First-principles data

With DD-RSH-CAM, we obtain for Nb_Ge in germanium (Ge) a nearest-neighbour distance d_NN of Nb (neighbour: Ge), charge -2 of 2.70 Å and a Nb dopant offset from the lattice site at q = -2 of 1.22 Å.